trigonal Mn<sub>3</sub>TlS<sub>6</sub> [P-3m1]; r2SCAN+rVV10; lightness (L*): 70; a* (CIELAB colour): 4; CIELAB b*: 1; C* (CIELAB color): 4
triclinic Y<sub>3</sub>La<sub>3</sub>Ca [P-1]; r²SCAN; Ca 3d PDOS at E<sub>F</sub> (states/eV/Ca atom): 0.45; La 5d PDOS at E<sub>F</sub> (states/eV/La atom): 0.99; La 4f PDOS at E<sub>F</sub> (states/eV/La atom): 0.11; Y 4d PDOS at E<sub>F</sub> (states/eV/Y atom): 1.08
CsAlH [R-3m]; r2SCAN+rVV10; V/N: 26.8 A^3/atom
V2OF5 [P1]; r2SCAN+U; C<sub>45</sub>: -5.8 GPa; C<sub>46</sub>: -4.0 GPa; C<sub>56</sub>: 32.2 GPa
K3GeO3(NH2) [P-1]; HSE06; calculated E<sub>g</sub>: 5.00 eV
Y2Pt4CuGe3 [P-4m2]; r²SCAN; calculated E<sub>gap</sub> with SO coupling: 0.00 eV
orthorhombic Cu<sub>2</sub>Pr<sub>2</sub>O<sub>5</sub> [Pbam]; r²SCAN; mean Cu spin moment together with the spin it induces in its surroundings: 0.70 Bohr magnetons
triclinic C<sub>12</sub>H<sub>15</sub>N<sub>3</sub>S [P-1]; HSE06; calculated E<sub>g</sub>^dir: 3.87 eV; calculated E<sub>gap</sub> with SO coupling: 3.83 eV